LDA run on monoclinic Ga2O3(001) surface, 11.2 Å thick film finished: E_surf = 1.44 J/m2
PBE run on ScTaO4 (space group C2/c) finished: unit-cell parameter a = 6.800 Å, b-axis lattice constant = 10.77 Å, lattice parameter c = 4.957 Å
PET-MAD-S 1.6 (machine-learned potential) run on δ-HfN, neutral N vacancy, N-rich case, periodic cell with 32 atoms finished: E_f = 3.25 eV
optB88-vdW run on antifluorite Ir2P finished: DOS within ~0.4 eV of EF = 0.341 states/eV per atom
PBE run on hcp Pb (space group P63/mmc), (0001) surface, 14.6 Å film finished: mean nearest-neighbour (NN) spacing = 3.464 Å, vertical distance between the film's topmost and bottommost nuclei = 11.56 Å, shortest nearest-neighbor distance = 3.445 Å
vdW-DF-cx run on HfSn3Si2Ge2O16 (space group Pmm2) finished: effective mass of electrons = 0.26 m_e
LDA run on TiSSe, freestanding sheet finished: work function φ = 5.72 eV
r2SCAN run on Cu (space group Fm-3m), (111) surface, 12.6 Å film finished: DOS within ~0.2 eV of EF = 0.304 states/eV per atom
r2SCAN run on SrAuSi3 (space group I4mm), neutral Si vacancy (5-fold site), 25-atom cell finished: DOS within ~0.4 eV of EF = 0.253 states/eV per atom
PBE run on Ta2O5 (space group Pmmn), O-site Cl (site 3 of 3), 5% Cl-doped (remark: doubtful) finished: total spin moment ms of the cell = 0.000 μ_B, max. atomic spin moment ms = 0.000 μ_B
LDA run on Ge2Bi3SbTe8 (space group Pm) (remark: doubtful: it includes the strain energy of another functional's geometry) finished: E_form = -0.13 eV/atom
PBE run on rocksalt SrS (space group Fm-3m), neutral H interstitial defect, 32-site supercell finished: maximum atomic displacement in the host lattice = 0.063 Å